optB86b-vdW run on MgHfIr2(110) slab [P4/mmm, #123], 11.4 Å film finished: work function = 4.68 eV